{"formula": "Nb4W5Mo (1 1 0)", "sg": "P4/mmm, tetragonal", "case": "t_film = 9.0 Å", "xc": "HSE06 hybrid DFT", "remark": "doubtful: it includes the strain energy of another functional's geometry", "surface energy [J m⁻²]": 3.15}
{"formula": "NbRhAu", "sg": "I4mm", "xc": "DFT (PBEsol)", "density of electronic states g(E) within roughly 0.2 eV on either side of the Fermi level [states/eV per atom]": 0.649, "⟨vF⟩ [10⁵ m/s]": 3.447}
{"formula": "SrIr2CuGa4", "sg": "R-3m, rhombohedral", "xc": "PET-OMat-S (machine-learned potential)", "bulk modulus B0 [GPa]": 76}
{"formula": "H2Cd2SO6", "sg": "C2/c", "case": "Zn substituting for Cd, 1 in 8", "xc": "r2SCAN meta-GGA", "a [Å]": 11.57, "lattice constant b [Å]": 7.643, "c-axis lattice parameter [Å]": 6.434, "mean distance between the dopant and its 8 nearest neighbours [Å]": 2.245, "ΔV/V (per-atom volumes) [%]": -2.231}
{"formula": "Mg2CdZn5O8", "sg": "P3m1, trigonal", "case": "neutral missing cadmium atom (V_Cd), 64-atom cell, μi = μi(pure element)", "xc": "DFT-LDA", "remark": "doubtful: it includes the strain energy of another functional's geometry", "energy of formation [eV]": 4.81}
{"formula": "CuAlSTe (0 1 0)", "sg": "Cc, monoclinic", "case": "t_film = 7.9 Å", "xc": "HSE03", "conduction band minimum below the vacuum level [eV]": 3.56}
{"formula": "Li2MgSi", "sg": "F-43m, cubic", "xc": "r2SCAN meta-GGA", "a [Å]": 6.360}
{"formula": "InAl3P3As", "sg": "Cm, monoclinic", "xc": "HSE06 hybrid DFT", "calculated minimum vertical band gap [eV]": 2.450}
{"formula": "Al6N3P2As", "sg": "Pm, monoclinic", "case": "tin dopant on an arsenic site (Sn_As), substituted fraction x = 1/4", "xc": "r2SCAN meta-GGA", "a [Å]": 6.224, "lattice constant b [Å]": 3.390, "c-axis lattice parameter [Å]": 8.537, "mean distance between the dopant and its 4 nearest neighbours [Å]": 2.572, "ΔV/V (per-atom volumes) [%]": 0.375}
{"formula": "V3Cr5", "sg": "Cmmm, orthorhombic", "case": "niobium dopant on a vanadium site (Nb_V) (site 1 of 2), substituted fraction x = 1/12", "xc": "DFT (PBEsol)", "substitution energy E_sub [eV]": 0.68}
{"formula": "TiRhP", "sg": "F-43m, cubic", "xc": "HSE06 hybrid DFT", "bulk modulus B0 [GPa]": 196}
{"formula": "Hf2CrSi2", "sg": "P4/mbm, tetragonal", "case": "neutral missing hafnium atom (V_Hf), 30-atom cell, μi = μi(pure element)", "xc": "r2SCAN meta-GGA", "remark": "doubtful: it includes the strain energy of another functional's geometry", "energy of formation [eV]": 3.01}
{"formula": "KRb2Tl3I6", "sg": "C2/m, monoclinic", "xc": "r2SCAN meta-GGA", "density [g cm⁻³]": 4.731, "avg. NN distance rNN [Å]": 3.556, "a [Å]": 8.798, "lattice constant b [Å]": 15.23, "c-axis lattice parameter [Å]": 8.805, "lattice angle β of the conventional cell [°]": 109.4}
{"formula": "Zn2ZrGe2 (0 0 1)", "sg": "Cmcm, orthorhombic", "case": "t_film = 3.8 Å", "xc": "HISS", "remark": "doubtful", "density of electronic states g(E) within roughly 0.2 eV on either side of the Fermi level [states/eV per atom]": 0.360}
{"formula": "Ag8CuIn3", "sg": "P3m1, trigonal", "xc": "r2SCAN meta-GGA", "density of electronic states g(E) within roughly 0.4 eV on either side of the Fermi level [states/eV per atom]": 0.277}
{"formula": "Ga2AlB2As5 (11-20)", "sg": "R3m, rhombohedral", "case": "t_film = 7.5 Å", "xc": "r2SCAN meta-GGA", "conduction band minimum below the vacuum level [eV]": 4.22}